Within r²SCAN, Na2AgAs (Cmcm) (at 300 K) is found to have a cubic force at classical thermal amplitudes (% of harmonic) of 25, a percentage contribution of four-phonon processes to the scattering of heat-carrying phonons of 13 and a wave-like tunneling share of κL in percent of 12.